{"compound": "tetragonal NbTi2Mo5", "space_group": "I4/mmm, #139", "method": "r²SCAN", "intrinsic resistivity at 300 K [μΩ·cm]": 11.5}
{"compound": "Si2N2O", "space_group": "Cmc21", "system": "+1.12% shear strain between [001] and [100]", "method": "r²SCAN0", "theoretical band-gap energy [eV]": 7.64}
{"compound": "orthorhombic MoWIrNi", "space_group": "Fmmm, #69", "method": "r²SCAN", "volume per atom [Å³ per atom]": 14.0}
{"compound": "orthorhombic SrHfO3", "space_group": "Cmcm, #63", "system": "+2% (001) biaxial strain, out-of-plane dimension fixed", "method": "GGA-PBEsol", "remark": "without LO-TO splitting", "ω_max(Γ) [cm-1]": 776}
{"compound": "trigonal Zr2Nb4C3", "space_group": "P-3m1, #164", "system": "same cell size and shape as Ti2Nb4C3", "method": "BLYP", "DOS within ~0.2 eV of EF [states/eV per atom]": 0.689}
{"compound": "Cd3InGa2Sb3S3", "space_group": "Cm", "method": "r²SCAN+D3(BJ)", "remark": "doubtful: it includes the strain energy of another functional's geometry", "CdGaSbS–CdInSbS mixing energy (R3m endmembers as reference) [meV per atom]": -0.892}
{"compound": "orthorhombic Mo2AlNi", "space_group": "Cmmm, #65", "method": "MACE-MPA-0 (machine-learned potential)", "formation enthalpy [eV atom⁻¹]": -0.06}
{"compound": "PbGe2Te3", "space_group": "Cm", "system": "+1% biaxial strain in the (001) plane", "method": "r²SCAN", "strain energy Es [meV per atom]": 0.875, "average in-plane normal stress (+ tensile, − compressive) [GPa]": 0.464}